DFT results

amorphous In-Ga-Zn oxide (In:Ga:Zn = 1:1:2), O atom (bonded to 1 In and 2 Zn; 2.93 Å from the defect) at an O vacancy (charge +2; the missing O was bonded to 2 In and 2 Zn; nearest metals Zn at 2.1 Å, In at 2.1 Å, In at 2.5 Å, Zn at 2.7 Å and Zn at 3.3 Å) by r²SCAN (remark: such values missed their lab check; a learned potential made the glass) => C_Q(¹⁷O) 4.84 MHz, EFG tensor asymmetry 0.27
amorphous In-Ga-Zn oxide (In:Ga:Zn = 2:1:1), O atom (bonded to 3 In and 1 Ga; 3.99 Å from the defect) at interstitial H (charge -1; as a hydroxyl; nearest metals Zn at 2.5 Å, Zn at 2.6 Å, Ga at 2.7 Å, In at 2.8 Å and Ga at 3.0 Å) by HSE06 on r2SCAN geometries (remark: such values missed their lab check; a learned potential made the glass; the structure isn't a minimum in HSE06; metals trap two of the electrons, and in HSE06 such forms are almost never as stable as charge +1; includes a lasting rearrangement of the glass) => C_Q(¹⁷O) 4.66 MHz
low-density amorphous InGaZnO4 (4.75 g/cm³), O atom (bonded to 2 In and 2 Zn; 2.68 Å from the defect) at an O vacancy (charge 0; the missing O was bonded to 3 In and 1 Ga; nearest metals In at 2.0 Å, Ga at 2.0 Å, In at 2.2 Å, In at 2.5 Å and Zn at 3.5 Å) by r²SCAN (remark: such values missed their lab check; a learned potential made the glass) => C_Q(¹⁷O) -3.05 MHz, EFG tensor asymmetry 0.86
amorphous Ga-Zn oxide (Ga:Zn = 5:1), O atom (of a hydroxyl; neighbours Ga at 1.92 Å (which has 4 O), Ga at 2.17 Å (4 O); H at 0.974 Å; 0.97 Å from the defect) at interstitial H (charge -1; as a hydroxyl; nearest metals Ga at 2.3 Å, Zn at 2.4 Å, Ga at 2.5 Å, Ga at 2.6 Å and Ga at 2.7 Å) by HSE06 on r2SCAN geometries (remark: such values missed their lab check; a learned potential made the glass; metals trap two of the electrons, and in HSE06 such forms are almost never as stable as charge +1; includes a lasting rearrangement of the glass; the sign means little, as η is near 1) => C_Q(¹⁷O) 6.30 MHz, EFG tensor asymmetry 0.97
In-Zn-O in the amorphous phase (In:Zn at. ratio 1:5), O atom (bonded to 2 In and 2 Zn; 3.99 Å from the defect) at interstitial H (charge -1; as a hydroxyl; nearest metals Zn at 2.4 Å, Zn at 2.5 Å, In at 2.6 Å, Zn at 2.7 Å and In at 2.9 Å) by LAK on r2SCAN geometries (remark: such values missed their lab check; a learned potential made the glass; it may ionize in a larger cell; metals trap two of the electrons, and in HSE06 such forms are almost never as stable as charge +1) => C_Q(¹⁷O) 3.91 MHz
non-crystalline In–Ga–Zn oxide with [In]:[Ga]:[Zn] = 1:3:6, O atom (bonded to 1 Ga and 3 Zn; 3.81 Å from the defect) at interstitial H (charge -1; as a hydroxyl; nearest metals Zn at 2.4 Å, Zn at 2.4 Å, In at 2.6 Å, Zn at 2.7 Å and Zn at 2.7 Å) by HSE06 on r2SCAN geometries (remark: such values missed their lab check; a learned potential made the glass; metals trap two of the electrons, and in HSE06 such forms are almost never as stable as charge +1) => C_Q(¹⁷O) -2.22 MHz
non-crystalline In–Ga–Zn oxide with [In]:[Ga]:[Zn] = 4:2:3, O atom (bonded to 4 In; 3.08 Å from the defect) at interstitial H (charge +1; as a hydroxyl; nearest metals Zn at 2.3 Å, Zn at 2.6 Å, Zn at 2.7 Å, In at 2.8 Å and In at 2.8 Å) by r²SCAN (remark: such values missed their lab check; a learned potential made the glass) => C_Q(¹⁷O) -2.09 MHz, EFG tensor asymmetry 0.07
amorphous In-Ga oxide (In:Ga = 1:2), O atom (bonded to 2 In and 1 Ga; to 2 In and 2 Ga without the defect; 1.49 Å from the defect) at an O vacancy (charge +2; the missing O was bonded to 1 In and 2 Ga; nearest metals In at 1.9 Å, Ga at 2.0 Å, Ga at 2.1 Å, In at 3.3 Å and In at 3.4 Å) by HSE06 on r2SCAN geometries (remark: such values missed their lab check; a learned potential made the glass; includes a lasting rearrangement of the glass) => C_Q(¹⁷O) 7.96 MHz
In-Ga-O in the amorphous phase (In:Ga at. ratio 1:1), O atom (bonded to 3 In and 1 Ga at 1.93 to 2.57 Å), undefected host, quenched structure no. 2 by LAK on r2SCAN geometries (remark: such values missed their lab check; a learned potential made the glass) => C_Q(¹⁷O) -2.60 MHz
non-crystalline In–Ga–Zn oxide with [In]:[Ga]:[Zn] = 5:1:3, O atom (bonded to 3 In and 1 Zn at 1.95 to 2.29 Å), undefected host, quenched structure no. 1 by HSE06 on r2SCAN geometries (remark: such values missed their lab check; a learned potential made the glass) => C_Q(¹⁷O) -2.24 MHz
non-crystalline In–Ga–Zn oxide with [In]:[Ga]:[Zn] = 10:1:1, O atom (bonded to 3 In; 2.93 Å from the defect) at an O vacancy holding two H (charge +2; as one H on metal and a hydroxyl; the missing O was bonded to 3 In; nearest metals In at 1.8 Å, In at 2.3 Å, In at 2.3 Å, In at 3.2 Å and In at 3.6 Å) by HSE06 on r2SCAN geometries (remark: such values missed their lab check; a learned potential made the glass) => C_Q(¹⁷O) 6.21 MHz
amorphous In-Zn oxide (In:Zn = 1:1), O atom (bonded to 1 In and 3 Zn at 1.89 to 2.26 Å), defect-free, quenched sample 4 by r2SCAN with semicore states (remark: such values missed their lab check; a learned potential made the glass) => C_Q(¹⁷O) -2.22 MHz